DFT results

formula & symmetry & observed & theory & E$_f$ [eV per atom] \\
\hline
Mo$_2$C & P-3m1 & Mo2C (phase not stated): formation enthalpy -10.9 kcal/mol, or -0.158 eV/atom (298 K) & r2SCAN & -0.1 \\
AgMgGaSe$_3$ & Cm & - & r²SCAN+rVV10 & -0.8 \\